Calculated properties

## Sc-Co-Zn compound ScCo3Zn9 [C2/m]
DFT (r2SCAN) results
main component Vzz of the EFG tensor at Sc: 2.75 ×10²¹ V/m²
EFG asymmetry (Sc): 0.70
absolute value of eQV_zz/h at the scandium nucleus: 14.6 MHz
highest Sc NQR frequency: 2.97 MHz

## Co3Si (cobalt silicide) [Pnma]
DFT (r2SCAN) results
main component Vzz of the EFG tensor at Si: 1.90 ×10²¹ V/m²
EFG asymmetry (Si): 0.22

## Ba3Nb2O2(PO4)4 [P-1]
DFT (r2SCAN) results
main component Vzz of the EFG tensor at Nb: 4.78 ×10²¹ V/m²
EFG asymmetry (Nb): 0.81
absolute value of eQV_zz/h at the niobium nucleus: 37.0 MHz
highest Nb NQR frequency: 5.83 MHz

## CeFS [P4/nmm]
DFT (r2SCAN) results
main component Vzz of the EFG tensor at S: -2.37 ×10²¹ V/m²
EFG asymmetry (S): 0.09
absolute value of eQV_zz/h at the sulfur nucleus: 3.98 MHz
highest S NQR frequency: 1.99 MHz
main component Vzz of the EFG tensor at F: 1.19 ×10²¹ V/m²
EFG asymmetry (F): 0.46

## Zr-Ru-Pd-Ga compound ZrRuPdGa [I-4m2]
DFT (r2SCAN) results
main component Vzz of the EFG tensor at Zr: -0.22 ×10²¹ V/m²
EFG asymmetry (Zr): 0.00
absolute value of eQV_zz/h at the zirconium nucleus: 0.950 MHz
highest Zr NQR frequency: 0.285 MHz
main component Vzz of the EFG tensor at Ru: 2.25 ×10²¹ V/m²
EFG asymmetry (Ru): 0.00

## Sr-Au-In compound Sr2AuIn6 [P-3m1]
DFT (r2SCAN) results
main component Vzz of the EFG tensor at Sr: 1.66 ×10²¹ V/m²
EFG asymmetry (Sr): 0.00
absolute value of eQV_zz/h at the strontium nucleus: 12.2 MHz
highest Sr NQR frequency: 2.04 MHz
main component Vzz of the EFG tensor at In: 6.33 ×10²¹ V/m²
EFG asymmetry (In): 0.96

## Cs2LaInBr6 [P21/c]
r2SCAN+rVV10 results
main component Vzz of the EFG tensor at Cs: -1.97 ×10²¹ V/m²
EFG asymmetry (Cs): 0.94
absolute value of eQV_zz/h at the cesium nucleus: 0.163 MHz
highest Cs NQR frequency: 0.032 MHz
main component Vzz of the EFG tensor at La: 2.42 ×10²¹ V/m²
EFG asymmetry (La): 0.61

## MnCoB (manganese cobalt boride) [Pnma]
DFT (r2SCAN) results
main component Vzz of the EFG tensor at Mn: 0.51 ×10²¹ V/m²
EFG asymmetry (Mn): 0.34
absolute value of eQV_zz/h at the manganese nucleus: 4.05 MHz
highest Mn NQR frequency: 1.19 MHz
main component Vzz of the EFG tensor at Co: 4.56 ×10²¹ V/m²
EFG asymmetry (Co): 0.47

## La-Zn-Ga compound La2Zn3Ga5 [Ibam]
DFT (r2SCAN) results
main component Vzz of the EFG tensor at La: 5.06 ×10²¹ V/m²
EFG asymmetry (La): 0.02
absolute value of eQV_zz/h at the lanthanum nucleus: 25.2 MHz
highest La NQR frequency: 5.41 MHz

## serrabrancaite (MnPO4·H2O)
r2SCAN+U results
main component Vzz of the EFG tensor at Mn: -1.62 ×10²¹ V/m²
EFG asymmetry (Mn): 0.19
absolute value of eQV_zz/h at the manganese nucleus: 12.9 MHz
highest Mn NQR frequency: 3.84 MHz
main component Vzz of the EFG tensor at H: 3.16 ×10²¹ V/m²
EFG asymmetry (H): 0.07

## Ti-Pd-Al compound TiPd6Al [P4/mmm]
DFT (r2SCAN) results
main component Vzz of the EFG tensor at Ti: 0.01 ×10²¹ V/m²
main component Vzz of the EFG tensor at Al: 0.03 ×10²¹ V/m²

## Ti3AuO (titanium gold oxide) [Cmcm]
DFT (r2SCAN) results
main component Vzz of the EFG tensor at O: -1.02 ×10²¹ V/m²
EFG asymmetry (O): 0.16
absolute value of eQV_zz/h at the oxygen nucleus: 0.629 MHz
highest O NQR frequency: 0.188 MHz

## Y3FeAl3Ge2 [P-62m]
DFT (r2SCAN) results
main component Vzz of the EFG tensor at Y: -1.50 ×10²¹ V/m²
EFG asymmetry (Y): 0.91
main component Vzz of the EFG tensor at Fe: -2.46 ×10²¹ V/m²
EFG asymmetry (Fe): 0.00
main component Vzz of the EFG tensor at Al: -2.66 ×10²¹ V/m²
EFG asymmetry (Al): 0.15

## Y-Nb-Co compound Y3NbCo8 [R3m]
DFT (r2SCAN) results
main component Vzz of the EFG tensor at Nb: 0.07 ×10²¹ V/m²
EFG asymmetry (Nb): 0.00
absolute value of eQV_zz/h at the niobium nucleus: 0.544 MHz
highest Nb NQR frequency: 0.091 MHz

## La-Ag-Ga compound LaAg3Ga2 [C2/m]
DFT (r2SCAN) results
main component Vzz of the EFG tensor at La: 3.33 ×10²¹ V/m²
EFG asymmetry (La): 0.49
absolute value of eQV_zz/h at the lanthanum nucleus: 16.6 MHz
highest La NQR frequency: 3.46 MHz

## Ba3Ga2Se6 (barium gallium selenide) [C2/c]
r2SCAN+rVV10 results
main component Vzz of the EFG tensor at Ga: 4.62 ×10²¹ V/m²
EFG asymmetry (Ga): 0.95
absolute value of eQV_zz/h at the gallium nucleus: 19.1 MHz
highest Ga NQR frequency: 10.9 MHz

## Ag2SbSeTe2 [Cmc2_1]
r2SCAN+rVV10 results
main component Vzz of the EFG tensor at Te: 25.8 ×10²¹ V/m²
EFG asymmetry (Te): 0.08
main component Vzz of the EFG tensor at Se: 23.5 ×10²¹ V/m²
EFG asymmetry (Se): 0.52

## Zr2Ir3Si5 (zirconium iridium silicide) [Ibam]
DFT (r2SCAN) results
main component Vzz of the EFG tensor at Zr: -6.56 ×10²¹ V/m²
EFG asymmetry (Zr): 0.50
absolute value of eQV_zz/h at the zirconium nucleus: 27.9 MHz
highest Zr NQR frequency: 8.01 MHz

## Sr2PbI6 (strontium lead iodide) [C2/m]
r2SCAN+rVV10 results
main component Vzz of the EFG tensor at Sr: 1.01 ×10²¹ V/m²
EFG asymmetry (Sr): 0.12
absolute value of eQV_zz/h at the strontium nucleus: 7.45 MHz
highest Sr NQR frequency: 1.24 MHz
main component Vzz of the EFG tensor at Pb: 2.45 ×10²¹ V/m²
EFG asymmetry (Pb): 0.01

## BaLi2Se4Si [I-42m]
r2SCAN+rVV10 results
main component Vzz of the EFG tensor at Li: 0.157 ×10²¹ V/m²
EFG asymmetry (Li): 0.00
absolute value of eQV_zz/h at the lithium nucleus: 0.152 MHz
highest Li NQR frequency: 0.076 MHz
main component Vzz of the EFG tensor at Ba: -2.11 ×10²¹ V/m²
EFG asymmetry (Ba): 0.00

## TbCuSb2 (terbium copper antimonide) [P4/nmm]
DFT (r2SCAN) results
main component Vzz of the EFG tensor at Cu: 0.07 ×10²¹ V/m²
EFG asymmetry (Cu): 0.00
absolute value of eQV_zz/h at the copper nucleus: 0.349 MHz
highest Cu NQR frequency: 0.174 MHz

## In-Sn compound In2Sn5 [R-3m]
DFT (r2SCAN) results
main component Vzz of the EFG tensor at In: -1.80 ×10²¹ V/m²
EFG asymmetry (In): 0.00
absolute value of eQV_zz/h at the indium nucleus: 33.6 MHz
highest In NQR frequency: 5.61 MHz

## VRh4Al5 [P4/mmm]
DFT (r2SCAN) results
main component Vzz of the EFG tensor at V: 5.26 ×10²¹ V/m²
EFG asymmetry (V): 0.00
absolute value of eQV_zz/h at the vanadium nucleus: 6.61 MHz
highest V NQR frequency: 1.42 MHz

## BaCuScSeTe2 [Cmcm]
r2SCAN+rVV10 results
main component Vzz of the EFG tensor at Ba: 2.16 ×10²¹ V/m²
EFG asymmetry (Ba): 0.19
absolute value of eQV_zz/h at the barium nucleus: 12.3 MHz
highest Ba NQR frequency: 6.21 MHz
main component Vzz of the EFG tensor at Cu: -0.65 ×10²¹ V/m²
EFG asymmetry (Cu): 0.04

## Ca-Zn-Ga compound Ca2ZnGa3 [Fmmm]
DFT (r2SCAN) results
main component Vzz of the EFG tensor at Zn: 9.08 ×10²¹ V/m²
EFG asymmetry (Zn): 0.04
absolute value of eQV_zz/h at the zinc nucleus: 26.8 MHz
highest Zn NQR frequency: 8.03 MHz

## NSc3Si [Cmcm]
DFT (r2SCAN) results
main component Vzz of the EFG tensor at Si: 4.36 ×10²¹ V/m²
EFG asymmetry (Si): 0.25
main component Vzz of the EFG tensor at N: 0.58 ×10²¹ V/m²
EFG asymmetry (N): 0.93
absolute value of eQV_zz/h at the nitrogen nucleus: 0.286 MHz
highest N NQR frequency: 0.281 MHz

## Rb2CdZn2O4 (rubidium cadmium zinc oxide) [C2/m]
DFT (r2SCAN) results
main component Vzz of the EFG tensor at Rb: 3.90 ×10²¹ V/m²
EFG asymmetry (Rb): 0.96
absolute value of eQV_zz/h at the rubidium nucleus: 12.6 MHz
highest Rb NQR frequency: 7.18 MHz
main component Vzz of the EFG tensor at Cd: 24.8 ×10²¹ V/m²
EFG asymmetry (Cd): 0.20

## F4K2O2Tc [C2/m]
DFT (r2SCAN) results
main component Vzz of the EFG tensor at F: 11.7 ×10²¹ V/m²
EFG asymmetry (F): 0.29

## Bi2Cu2O4SrTe2 [I4/mmm]
r2SCAN+rVV10 results
main component Vzz of the EFG tensor at O: 9.11 ×10²¹ V/m²
EFG asymmetry (O): 0.85
absolute value of eQV_zz/h at the oxygen nucleus: 5.64 MHz
highest O NQR frequency: 1.53 MHz
main component Vzz of the EFG tensor at Te: -22.2 ×10²¹ V/m²
EFG asymmetry (Te): 0.00

## Ba-Hg compound BaHg6 [Pnma]
DFT (r2SCAN) results
main component Vzz of the EFG tensor at Ba: 3.71 ×10²¹ V/m²
EFG asymmetry (Ba): 0.36
absolute value of eQV_zz/h at the barium nucleus: 21.2 MHz
highest Ba NQR frequency: 10.8 MHz

## Cs4Na2BiSb [P-6m2]
r2SCAN+rVV10 results
main component Vzz of the EFG tensor at Bi: -6.55 ×10²¹ V/m²
EFG asymmetry (Bi): 0.00
absolute value of eQV_zz/h at the bismuth nucleus: 66.9 MHz
highest Bi NQR frequency: 11.1 MHz
main component Vzz of the EFG tensor at Sb: -4.32 ×10²¹ V/m²
EFG asymmetry (Sb): 0.00

## CuHfRbSeTe2 [Cmcm]
r2SCAN+rVV10 results
main component Vzz of the EFG tensor at Te: -6.39 ×10²¹ V/m²
EFG asymmetry (Te): 0.91
main component Vzz of the EFG tensor at Se: -5.24 ×10²¹ V/m²
EFG asymmetry (Se): 0.45